Formula & Space group & Case & Functional & Remark & Result \\
\hline
AlBN2 & P-4m2 & (100) surface, 12.6 Å film & DFT-r2SCAN & - & conduction band minimum below the vacuum level 2.94 eV \\
KBaTa2O6 & Fm-3m & neutral Ta vacancy, 30-atom cell, from the pure elements & MACE-MPA-0 (machine-learned potential) & - & E_form 7.70 eV \\
CsMg₂Zn₂As₃ & P4̄m2 & neutral arsenic on the magnesium site (AsMg), 32-atom cell, from the pure elements & DFT-r2SCAN & - & E_form 2.97 eV \\
Ba2AuSb & P4/mmm & La substituting for Ba, 1 in 16 & DFT-HSE06 & - & mean density of states in a window of roughly ±0.4 eV centred on EF 0.268 states/eV per atom \\
Mg₅Rh₂Pt & Pbam & - & DFT-r2SCAN & - & mean density of states in a window of roughly ±0.4 eV centred on EF 0.378 states/eV per atom \\
Mg₂CuTeO₆ & P1 & - & DFT-r2SCAN & - & largest single-site spin moment (m_max) 0.697 μ_B \\
TiFeSi & P6̄2m & - & DFT-PBEsol & doubtful: the average over energy may be far from the value at the Fermi level itself, and can even change the other way & mean density of states in a window of roughly ±0.4 eV centred on EF 0.661 states/eV per atom; spin polarization around the Fermi energy 33.12 % \\
SrTiVO5 & C2/c & Rb substituting for Sr, 1 in 4 & r2SCAN+D3(BJ)-ATM & doubtful: it includes the strain energy of another functional's geometry & substitution energy 2.57 eV \\
PtNi5Sn2 & I4/mmm & Ge substituting for Sn, 1 in 8 & DFT-HSE06 & doubtful: it includes the strain energy of another functional's geometry & substitution energy 0.03 eV \\
Ru₂Al₃ & I4/mmm & palladium-on-ruthenium substitution (PdRu), 1 in 18 & DFT-PBEsol & - & mean density of states in a window of roughly ±0.4 eV centred on EF 0.305 states/eV per atom \\
In₂Ga₂BAs₅ & Cm & nitrogen-on-arsenic substitution (NAs) (site 2 of 5), 1 in 15 & PET-MAD-S 1.6 (machine-learned potential) & - & substitution energy 1.01 eV \\
In2Al5Sb7 & I-4m2 & Si substituting for Al (site 3 of 3), 1 in 10 & DFT-r2SCAN & - & calculated widest band gap in the vicinity of the Fermi level 0.644 eV; calculated energy gap between occupied and unoccupied states 0.000 eV \\
Ga₂AlPSb₂ & I4̄m2 & neutral gallium on the antimony site (GaSb), 30-atom cell, from the pure elements & PET-OMat-S (machine-learned potential) & - & E_form 1.36 eV \\
Nb₄InGaB₂ & P6̄m2 & germanium-on-gallium substitution (GeGa), 1 in 4 & DFT-r2SCAN & - & substitution energy -0.18 eV \\
(111)-oriented MoZn₃ surface & Pm3̄m & 4.4 Å film & DFT-r2SCAN & doubtful & mean density of states in a window of roughly ±0.2 eV centred on EF 0.856 states/eV per atom \\
La₂PdSi₃ & Fmmm & barium-on-lanthanum substitution (BaLa) (next to 4 Pd and 8 Si), 1 in 8 & PET-MAD-S 1.6 (machine-learned potential) & - & substitution energy 1.02 eV \\